copper in Fm-3m, No. 225, K impurity
functional: optB86b-vdW on r2SCAN geometries
remark: the same calculation in r2SCAN missed its lab check on differences between solutes
activation energy for vacancy-mediated diffusion at equilibrium, referenced to the most stable site: 1.21 eV

monoclinic ZrO2 in P21/c, Au on Zr's site, charge -2, spin 1/2, about C1 symmetry, nucleus: Zr with 7 O at 2.00 to 2.28 Å, 3.67 Å from the atom with the most spin
functional: DD-PBE0 on HSE06 geometries
remark: not checked against measurements; the sign means little, as η is near 1
e²qQ/h (⁹¹Zr): -23.8 MHz

Sb at the Σ17 (530)[001] STGB in bcc Mo, one solute atom per 0.87 nm²
functional: r²SCAN
remark: this method missed its lab check
min E_seg vs. substitutional solute in bulk Mo (E_seg < 0: segregation favored): -0.87 eV

rutile TiO2 supercell (16 formula units) with 3 P and 1 Li substituting for Ti atoms, lowest arrangement found, stress-free, space group P1, the ideal rutile cell's axes a ≤ b, single domain at 0 K and fixed strain
functional: r2SCAN+rVV10 with PBEsol's Born charges and ε∞
remark: this method missed its lab check; the rutile cell can't hold a distortion that may lower it; the cell is polar, so this may be a frozen ferroelectric's response; undoped rutile TiO2 comes out much too soft
lowest eigenvalue of ε(0): 36.2
middle eigenvalue of ε_static: 40.3
largest principal component of the total (electronic + ionic) static dielectric tensor: 52.4